{"compound": "ScZrP2", "space_group": "R-3m", "system": "-2.4% uniaxial deformation along [0001]", "method": "r2SCAN", "average transverse strain [%]": 0.730}
{"compound": "PdIn2Br4Cl2", "space_group": "I4/mmm", "system": "-1.5% uniaxial deformation along [001]", "method": "r2SCAN", "average transverse strain [%]": 0.519}
{"compound": "Mg2Ag3Cd3", "space_group": "P-6m2", "system": "+1.6% uniaxial deformation along [1-100]", "method": "r2SCAN", "average transverse strain [%]": -0.418}
{"compound": "ZnS", "space_group": "P63mc", "system": "+2.4% uniaxial strain along [11-20]", "method": "r2SCAN", "average transverse strain [%]": -0.711}
{"compound": "Al4B3P3As4", "space_group": "R3m", "system": "+0.75% uniaxial deformation along [0001]", "method": "r2SCAN", "average transverse strain [%]": -0.150}
{"compound": "AlB3As4", "space_group": "R3m", "system": "+3% uniaxial deformation along [1-100]", "method": "HSE06", "average transverse strain [%]": -0.409}
{"compound": "UCoP2", "space_group": "P4/nmm", "system": "+2% uniaxial deformation along [001]", "method": "PBEsol", "average transverse strain [%]": -0.642}
{"compound": "ZrAs2O6F2", "space_group": "P-3m1", "system": "+2.4% uniaxial deformation along [0001]", "method": "HSE06+D3", "average transverse strain [%]": -0.168}
{"compound": "NaSn2As2", "space_group": "R-3m", "system": "+0.75% uniaxial deformation along [1-100]", "method": "PBEsol", "average transverse strain [%]": -0.242}
{"compound": "hcp Ru", "space_group": "P63/mmc", "system": "-0.75% uniaxial strain along [11-20]", "method": "r2SCAN", "average transverse strain [%]": 0.171}
{"compound": "UFe2Ge2", "space_group": "I4/mmm", "system": "+2% uniaxial deformation along [001]", "method": "PBEsol", "average transverse strain [%]": -0.578}
{"compound": "Hg6S4SeTe", "space_group": "P3m1", "system": "-3% uniaxial deformation along [11-20]", "method": "r2SCAN", "average transverse strain [%]": 1.081}
{"compound": "CoPt2Cu2", "space_group": "P-3m1", "system": "+1.2% uniaxial deformation along [0001]", "method": "PBEsol", "average transverse strain [%]": -0.289}
{"compound": "La2PdPtGe2N2", "space_group": "P-4m2", "system": "-0.8% uniaxial deformation along [110]", "method": "r2SCAN", "average transverse strain [%]": 0.249}
{"compound": "BaZn2Bi2", "space_group": "I4/mmm", "system": "+1.5% uniaxial strain along [110]", "method": "r2SCAN", "remark": "doubtful: the k-mesh, or the interpolation on it, may be too coarse", "average transverse strain [%]": -0.728}
{"compound": "TaW3SSe7", "space_group": "P3m1", "system": "-1.5% uniaxial strain along [11-20]", "method": "r2SCAN+D3(BJ)", "average transverse strain [%]": 0.280}